N-doped amorphous Ga-Zn-O (one N_O, Ga:Zn = 2:1), O site originally coordinated by two Ga (1.83, 1.94 Å) and one Zn (2.09 Å), Fermi level at the CBM, referenced to ½N2 and ½O2 by HSE06 (remark: a learned potential made the glass; not checked against measurements, and a related check on crystals missed; one site in one model; includes a lasting rearrangement of the glass) => formation energy (charge +1) 6.59 eV
SiH* on Si-precovered Rh(211), 20.6 Si nm⁻², slab area 1.07 × 10⁻¹⁴ cm² per cell by rev-vdW-DF2 (remark: this method missed its lab check on clean surfaces; the surface itself rearranges; the layer rearranges into a lower form than its reference; the layer has a lower arrangement that the search missed) => formation energy (against SiH4(g) and H2(g)) -0.48 eV, change in adsorption energy from the clean surface (positive if weaker) 2.19 eV
SiHCl2 on Si-terminated RhSi(011) in the MnP structure, indexed with b < a < c by optB88-vdW//rev-vdW-DF2 (remark: the same calculation in rev-vdW-DF2 missed its lab check; some starts fell apart, so it may be short-lived) => formation energy (against HCl(g), SiH4(g) and H2(g)) -3.02 eV
Cu(111) with adsorbed CF3C(O)CC(CF3)O by rev-vdW-DF2 (remark: this method missed its lab check) => formation energy (against H2O(g), CH4(g), HF(g) and H2(g)) 9.95 eV
a-Ga2O3:O_i, Fermi level at the CBM, chemical potential set by ½O2, site forming a peroxide-type O–O dimer in the 0 charge state, with Ga neighbors at 1.93 and 1.96 Å from one atom and 2.03 and 2.12 Å from the other by HSE06 (relaxed in HSE06) (remark: a learned potential made the glass; not checked against measurements, and a related check on crystals missed; one site in one model; a lower form of another sort isn't counted) => formation energy (charge -1) 0.04 eV
F_i in a-In-Ga-Zn-O (In:Ga:Zn = 1:1:4), at a site where it rests at charge -1 as a fluoride ion, with F bonded to Zn at 2.01 Å, In at 2.40 Å, Zn at 2.49 Å, In at 2.57 Å, Fermi level at the conduction band minimum, against ½F2 by HSE06 (remark: a learned potential made the glass; not checked against measurements; one site in one model) => formation energy (charge -1) -2.70 eV
TaHCp2 adsorbed on Si-terminated TaSi2(10-12) by optB88-vdW//rev-vdW-DF2 (remark: the same calculation in rev-vdW-DF2 missed its lab check) => formation energy (against Ta(s), CH4(g) and H2(g)) 9.26 eV
SiBrCl adsorbed on Si-terminated t-MoSi2(112) by rev-vdW-DF2 (remark: this method missed its lab check) => formation energy (against HCl(g), SiH4(g), HBr(g) and H2(g)) -2.38 eV